## La5Cu4Zn in P4/mmm
PET-OMat-S (machine-learned potential) results
Voigt–Reuss–Hill shear modulus: 19.36 GPa
aggregate Young's modulus Y (VRH): 51.52 GPa
stiffness matrix element C11: 74.00 GPa
stiffness matrix element C12: 40.24 GPa
stiffness matrix element C13: 39.71 GPa
stiffness matrix element C33: 69.89 GPa

## α-lithium iridate
DFT-PBEsol results
Voigt–Reuss–Hill shear modulus: 60.61 GPa
aggregate Young's modulus Y (VRH): 157.1 GPa
Poisson's ratio νH in the Hill approximation: 0.296
longitudinal wave speed cL in a polycrystal: 5.145 km/s
vt (polycrystal): 2.771 km/s